First-principles data

1. amorphous SiO2 with 4.1 OH per nm², reaction O-H* + SiH3Me → O-SiH2Me* + H2 (SiH3Me = methylsilane), 1.45 nm² cell, gas at 10 Pa: transition-state theory on r2SCAN+rVV10 (remark: this method missed its lab check on sticking probabilities; one patch of a glass that a learned potential made; the slab has a lower form) common logarithm of the net per-site reaction rate in s⁻¹ at 150 °C, competition from other reactions ignored -11.0, common logarithm of the net per-site reaction rate in s⁻¹ at 250 °C, competition from other reactions ignored -8.9, common logarithm of the net per-site reaction rate in s⁻¹ at 350 °C, competition from other reactions ignored -7.4, common logarithm of the net per-site reaction rate in s⁻¹ at 450 °C, competition from other reactions ignored -6.3
2. molybdenum (No. 229), freestanding 0.47 nm thick membrane with (100) surface orientation, made, 3 monolayers: PBEsol on rescaled r2SCAN geometries (remark: this method missed its lab check on elements' work functions) work function Φ 4.06 eV
3. the aqueous cleavage of the Si-Si bond of Si(OH)3-SiH2BH3⁻ (a cluster model of boron-doped silicon) by F⁻, 3 further explicit waters, etchant at 1 mol/L, associative path: LC-ωPBE-D3(BJ)/SMD//B3LYP-D4 (remark: this method missed its lab check; continuum solvation is poor at so high a charge) free energy of the pre-reaction complex with respect to the isolated reactants at 25 °C 31.4 kJ mol⁻¹, Gibbs free energy of the first transition state (Si-F bond formation) relative to the separated reactants at 25 °C 68.7 kJ mol⁻¹, ΔG(INT) vs. separated reactants (adduct, 25 °C) 59.3 kJ mol⁻¹, G(TS2) − G(separated reactants) for Si–Si cleavage with H transfer at 25 °C 135.7 kJ mol⁻¹, relative free energy of the product complex (PC) at 25 °C, with the sum of the isolated reactants set to zero -63.8 kJ mol⁻¹
4. aqueous GeCl3-OGeH3 + H2O2 reaction (Ge–O cleaved, etchant O–O bond preserved, GeO2 cluster model), 3 added explicit waters, c(etchant) = 1 mol/L, along the associative path: ωB97M-V/SMD//B3LYP-D4 (remark: this method missed its lab check) G_rel of the 3rd intermediate (adduct, T = 25 °C, zero at isolated reactants) 36.8 kJ mol⁻¹, ΔG(TS4) vs. separated reactants (Ge-O formation, 25 °C) 42.5 kJ mol⁻¹, relative Gibbs energy of intermediate 4 (adduct, 25 °C, separated reactants taken as zero) 33.8 kJ mol⁻¹, ΔG of the fifth intermediate (adduct) vs. separated reactants at 25 °C 53.1 kJ mol⁻¹, G(Int6, adduct) − G(separated reactants) at 25 °C 30.8 kJ mol⁻¹, Gibbs energy of the seventh transition state relative to the separated reactants (Ge-O breaks, 25 °C) 60.0 kJ/mol
5. cobalt cluster (n = 5) on a bare TaC(100) substrate, lowest-lying isomer found, unreacted with the support: r2SCAN+rVV10 (remark: this method missed its lab check; a larger cell may hold a lower, longer shape) energy gain per atom on clustering of isolated adatoms (positive if clustering is favorable) 0.99 eV, binding energy of one atom to the rest of the adsorbed cluster, relative to an isolated adatom (positive if bound) 1.26 eV, per-atom atomisation energy of the adsorbed cluster into gas-phase atoms, leaving the clean slab 3.97 eV, E_3 + E_2 − E_N (adsorbed clusters, N the total number of atoms) 1.40 eV
6. amorphous ternary oxide containing indium and gallium in a mole ratio of 1 to 1, In atom (bonded to 6 O; 3.39 Å from the defect) at interstitial H (charge +1; as a hydroxyl; nearest metals In at 2.7 Å, In at 2.7 Å, In at 2.7 Å, Ga at 3.0 Å and In at 3.3 Å): HSE06 on r2SCAN geometries (remark: such values missed their lab check, which had only other elements; a learned potential made the glass) ¹¹⁵In quadrupolar coupling constant C_Q 224 MHz
7. RhCl(CO) + NH3 → RhH(NH2)Cl(CO) (gas phase, oxidative addition): PBE0-D3(BJ)//ωB97X-D3(BJ) (remark: the same calculation in ωB97M-V missed its lab check on activation energies) enthalpic barrier at 298 K from infinitely separated reactants along the singlet reaction path 26.0 kJ mol⁻¹
8. H/Si(110) at a coverage of one H on every top-layer Si atom, etch step (*Si)(*SiH)2Si(OH) + HF(g) → (*Si)(*SiH)SiF(OH) + *SiH2 (HF breaking the Si-Si chain bond), cell area 1.25 nm²: transition-state theory on rev-vdW-DF2//r2SCAN+rVV10 (remark: r2SCAN+rVV10 missed its lab check on barriers) log10 of the elementary-step rate per free surface site in s⁻¹ from the gas at p = 1 Torr and T = 25 °C -18.6, log10 of the elementary-step rate per free surface site in s⁻¹ from the gas at p = 1 Torr and T = 250 °C -9.5, log10 of the elementary-step rate per free surface site in s⁻¹ from the gas at p = 1 Torr and T = 600 °C -4.5, log10 of the forward rate constant (s⁻¹) at 25 °C, starting from the adsorbed reactant -15.8, log10 of the forward rate constant (s⁻¹) at 250 °C, starting from the adsorbed reactant -4.0, log10 of the forward rate constant (s⁻¹) at 600 °C, starting from the adsorbed reactant 2.4
9. [Mg(C2O4)(H2O)4]⁰(aq), octahedral, singlet, ligand bound by 2 carboxyl O; ligand, in any protonation state: oxalate: ωB97M-V/SMD//B3LYP-D4 with no outer waters E_HOMO -9.579 eV, LUMO energy (may be a diffuse state) 0.501 eV, ΔG_solv (implicit solvent) -379.3 kJ mol⁻¹, net dipole moment 29.95 D
10. amorphous InGaZnO4 of low density (5.53 g/cm³), Ga atom (bonded to 4 O; 3.19 Å from the defect) at interstitial H (charge +1; as a hydroxyl; nearest metals Zn at 2.3 Å, Ga at 2.4 Å, Zn at 2.8 Å, Zn at 2.9 Å and Zn at 3.1 Å): HSE06 on r2SCAN geometries (remark: such values missed their lab check; a learned potential made the glass; the sign means little, as η is near 1) ⁷¹Ga NMR quadrupolar coupling parameter C_Q 9.1 MHz
11. Si0.5Ge0.5(100) surface with OH on the Si atom and H on the Ge atom of every dimer, on alternating sides of the dimer row, etch step (*Ge)(*GeH)(*Si)Si(OH) + HCl(g) → (*Ge)(*GeH)SiCl(OH) + *SiH (HCl breaking the Si-Si back bond), Si site with initial bond lengths Si–O 1.66 Å, Si–Si 2.36 Å, Si–Ge 2.40 and 2.47 Å, cleavage of the 2.36 Å bond, 1.22 nm² surface cell: r2SCAN+rVV10 (remark: this method missed its lab check on barriers; a lower path may exist; one random arrangement of the alloy) forward barrier from the adsorbed state 1.36 eV, E_TS (relative to separated reactants) 0.87 eV, reverse barrier 1.52 eV
12. corundum (aluminum(III) oxide), nitrogen replacing oxygen, charge +2, spin 1/2, about C1 symmetry, nucleus: O with 4 Al at 1.88 to 2.08 Å, 2.52 Å from the atom with the most spin: r2SCAN on HSE06 geometries eQV_zz/h at the ¹⁷O nucleus 2.22 MHz, net spin within the atom's Voronoi cell 0.049 electrons
13. an isolated pair of neutral N and Sr atoms, lowest electronic state found: scalar-relativistic r2SCAN E_HOMO at R = 1 Å -2.46 eV, E_HOMO at R = 1.1 Å -2.39 eV, E_HOMO at R = 1.2 Å -2.59 eV, E_HOMO at R = 1.3 Å -2.87 eV, E_HOMO at R = 1.4 Å -3.13 eV, E_HOMO at R = 1.5 Å -3.41 eV
14. an isolated pair of neutral Sn and La atoms, lowest electronic state found, relative to the separate atoms: scalar-relativistic MP2 (remark: not checked against measurements; less sure, as one determinant describes the pair poorly) interaction energy at a separation of 1.8 Å 14.04 eV, interaction energy at a separation of 2 Å 5.244 eV
15. rutile titanium(IV) oxide (No. 136), silicon interstitial, growth conditions chosen to minimise the dopant's formation energy, Si chemical potential -1.65 eV referenced to the element: r2SCAN with HSE06 band edges + a polaron self-interaction correction (remark: a lower state may be missing; not checked against measurements) energy of formation for net charge +3 with the electron chemical potential at the VBM -7.68 eV
16. Al(C2H5)(acetylacetonato) adsorbate on Al/Co-terminated CoAl(110), acac: acetylacetonate: r2SCAN+rVV10//rev-vdW-DF2 (remark: the same calculation in rev-vdW-DF2 missed its lab check; the program warned about an electronic state; the slab's lower magnetic state isn't used) formation energy referenced to solid Al and gas-phase CH4, H2O and H2 3.27 eV